Calculated properties

Task: estimate the r2SCAN result for a neutral tin interstitial (Snᵢ) in monoclinic PbCdSn₂Se₄ [#6] (32-atom cell, from the pure elements) (remark: doubtful: it includes the strain energy of another functional's geometry).
Answer: defect formation energy 1.42 eV

Task: estimate the MACE-MPA-0 (machine-learned potential) result for the neutral platinum vacancy (VPt) in rhombohedral PtAl₄Si [#166] (24-atom cell, from the pure elements).
Answer: defect formation energy 3.98 eV

Q: What does LDA give for neutral antisite phosphorus on the aluminum sublattice (PAl) (site 2 of 6) in trigonal Al₃NP₂ [#156] (36-atom cell, from the pure elements) (remark: doubtful: it includes the strain energy of another functional's geometry)?
A: The defect formation energy is 2.07 eV.

Q: What does HSE06 give for a neutral arsenic interstitial (Asᵢ) in orthorhombic TaNb₂AsP₂ [#44] (48-atom cell, from the pure elements) (remark: doubtful: it includes the strain energy of another functional's geometry)?
A: The defect formation energy is 4.58 eV.

Q: What does vdW-DF2 give for the neutral selenium vacancy (VSe) (next to 1 Ag and 3 In) in rhombohedral AgIn₄SbSe₈ [#160] (28-atom cell, from the pure elements) (remark: doubtful: it includes the strain energy of another functional's geometry)?
A: The defect formation energy is 2.18 eV.

Task: estimate the LDA result for a neutral oxygen interstitial (Oᵢ) in rhombohedral Lu₂ScAlO₆ [#146] (40-atom cell, from the pure elements) (remark: doubtful: it includes the strain energy of another functional's geometry).
Answer: defect formation energy -0.04 eV

Task: estimate the r2SCAN result for the neutral molybdenum vacancy (VMo) in orthorhombic ZrMoO₄ [#65] (24-atom cell, from the pure elements).
Answer: defect formation energy 2.38 eV

Q: What does HSE06 give for the neutral arsenic vacancy (VAs) in rhombohedral BiAs₃ [#166] (32-atom cell, As-rich) (remark: doubtful: it includes the strain energy of another functional's geometry)?
A: The defect formation energy is 0.98 eV.